First-principles data

When Pb2Sn2TeSSe2 [Pm, no. 6] is calculated with HSE06, the energy of mixing from PbSnSSe and PbSnTeSe in the P21/m structure is 14.28 meV/atom.